Computed values

Calculations on migration of the palladium interstitial in molybdenum disilicide (MoSi2) (No. 139) with RPBE on r2SCAN geometries (remark: not checked against measurements) yield an activation energy for migration within the (001) plane of 2.83 eV and an upper bound on the 3D migration barrier of 3.43 eV.